Calculated properties

ordered Hf<sub>0.2</sub>Ti<sub>0.8</sub>W [P4/mmm, No. 123]; GGA-PBEsol (remark: without LO-TO splitting); ω<sub>max</sub>(Γ) 278 1/cm
TiVCSi [P-3m1, No. 164]; HSE06 (remark: without LO-TO splitting); ω<sub>max</sub>(Γ) 686 1/cm
Zr<sub>4</sub>O<sub>2</sub>SbS [P-6m2, No. 187]; SevenNet-l3i5 (machine-learned potential) (remark: doubtful: it relaxed to a cell whose proportions differ from the given one's by over 8%; without LO-TO splitting); ω<sub>max</sub>(Γ) 404 1/cm
BaCa<sub>2</sub>Sn [Cmcm, No. 63]; GGA-PBEsol (remark: without LO-TO splitting); ω<sub>max</sub>(Γ) 178 1/cm
Ti<sub>3</sub>Ru<sub>2</sub>Pt [P4/mmm, No. 123]; MACE-MPA-0 (machine-learned potential) (remark: without LO-TO splitting); ω<sub>max</sub>(Γ) 276 1/cm
CoPt<sub>2</sub>Cu<sub>5</sub> [I4/mmm, No. 139]; MACE-MPA-0 (machine-learned potential) (remark: without LO-TO splitting); ω<sub>max</sub>(Γ) 229 1/cm
FePd<sub>6</sub>Co [P4/mmm, No. 123]; PET-OMat-S (machine-learned potential) (remark: without LO-TO splitting); ω<sub>max</sub>(Γ) 209 1/cm
CuSn<sub>2</sub>Sb<sub>3</sub> [Cm, No. 8]; MACE-MPA-0 (machine-learned potential) (remark: without LO-TO splitting); ω<sub>max</sub>(Γ) 187 1/cm
Li<sub>3</sub>AsSe<sub>4</sub> [P-43m, No. 215]; MACE-MPA-0 (machine-learned potential) (remark: without LO-TO splitting); ω<sub>max</sub>(Γ) 312 1/cm
LaRhTl<sub>4</sub>Si<sub>2</sub> [P4/mmm, No. 123]; GGA-PBEsol (remark: without LO-TO splitting); ω<sub>max</sub>(Γ) 472 1/cm
rock salt TlCl, -2% biaxial strain in the (110) plane; GAM (remark: without LO-TO splitting); ω<sub>max</sub>(Γ) 79 1/cm; vs measured: unstrained TlCl (Pm-3m): zone-centre TO phonon 63.7 cm⁻¹ (table mostly at 300 K)
ordered Ta<sub>0.5</sub>Nb<sub>0.5</sub>W<sub>3</sub> [Cmmm, No. 65]; HSE06 (remark: without LO-TO splitting); ω<sub>max</sub>(Γ) 262 1/cm
BeHgCuTe<sub>3</sub> [Imm2, No. 44]; PET-OMat-S (machine-learned potential) (remark: without LO-TO splitting); ω<sub>max</sub>(Γ) 439 1/cm
NaHSe [P4/nmm, No. 129]; rev-vdW-DF2 (remark: without LO-TO splitting); ω<sub>max</sub>(Γ) 2266 1/cm
In3As2Sb [Immm]; HSE06 (remark: without LO-TO splitting); ω<sub>max</sub>(Γ) 165 1/cm
LiGaS<sub>2</sub> [I-42d, No. 122]; GGA-PBEsol (remark: without LO-TO splitting); ω<sub>max</sub>(Γ) 382 1/cm
K<sub>2</sub>UO<sub>4</sub> [I4/mmm, No. 139]; r²SCAN (remark: without LO-TO splitting); ω<sub>max</sub>(Γ) 689 1/cm
Pt<sub>3</sub>C [P6<sub>3</sub>22, No. 182]; GGA-PBEsol (remark: without LO-TO splitting); ω<sub>max</sub>(Γ) 512 1/cm
HfPt<sub>2</sub>S<sub>6</sub> [C2/m, No. 12]; MACE-MPA-0+D3(BJ) (machine-learned potential) (remark: without LO-TO splitting); ω<sub>max</sub>(Γ) 356 1/cm
In<sub>2</sub>Sc<sub>3</sub>Ga<sub>2</sub>N<sub>7</sub> [I4mm, No. 107]; MACE-MPA-0 (machine-learned potential) (remark: without LO-TO splitting); ω<sub>max</sub>(Γ) 643 1/cm
B4P2AsSb [P3m1]; PET-OMat-S (machine-learned potential) (remark: without LO-TO splitting); ω<sub>max</sub>(Γ) 740 1/cm
Pt<sub>3</sub>Ag<sub>5</sub> [Cmmm, No. 65]; SevenNet-l3i5 (machine-learned potential) (remark: without LO-TO splitting); ω<sub>max</sub>(Γ) 164 1/cm
TaS2, sheet; LDA (remark: without LO-TO splitting); ω<sub>max</sub>(Γ) 378 1/cm
Y<sub>2</sub>MnPt<sub>9</sub> [I4/mmm, No. 139]; PET-OMat-S (machine-learned potential) (remark: not the ground state; without LO-TO splitting); ω<sub>max</sub>(Γ) 265 1/cm